DFT results

crystal	symmetry	method	enthalpy of formation [eV per atom]
PdSe	R-3m, No. 166	optPBE-vdW	-0.20
TiPt7	Fm-3m, No. 225	PET-OMat-S (machine-learned potential)	-0.42